copper (Fm-3m), P = 5 GPa by rSCAN → DOS near E_F (about ±0.2 eV) 0.278 states/eV per atom, average Fermi velocity 11.65 10⁵ m/s
TaMoN2 (P-6m2) by MACE-MPA-0 (machine-learned potential) (remark: without LO-TO splitting) → top zone-centre optical mode 489 cm⁻¹
Co2 Fe4 Mn1 (Fmm2), ε_biax = +1.6% in the (001) plane by MACE-MPA-0 (machine-learned potential) → E_strained − E_unstrained 6.272 meV atom⁻¹, mean in-plane stress (negative in compression) 5.275 GPa
ordered Hf0.2Ti0.8N (R-3m), ε_biax = -2% in the (0001) plane by DFT-PBEsol → out-of-plane strain ε_⊥ for the (0001) orientation 1.593 %